{"compound": "Sn₃Ge₃SeS₂Te₃", "space_group": "Cm", "method": "MACE-MPA-0 (machine-learned potential)", "bulk modulus B0 [GPa]": 32}
{"compound": "(100)-oriented AlSc₄N₅ surface", "space_group": "C2/m", "system": "9.0 Å film", "method": "PBEsol", "surface energy γ [J/m^2]": 3.59}
{"compound": "ZrHf₂GeO₈", "space_group": "P2/m", "system": "neutral Li interstitial (Liᵢ), 24-atom cell, from the pure elements", "method": "LAK", "remark": "doubtful: it includes the strain energy of another functional's geometry", "energy of formation [eV]": 0.05}
{"compound": "Ge₂SbGaTe₄Se", "space_group": "P3m1", "method": "LDA", "remark": "doubtful: it includes the strain energy of another functional's geometry", "Ge₂SbGaTe₅–Ge₂SbGaSe₅ mixing energy (P3m1 endmembers as reference) [meV/atom]": 8.563}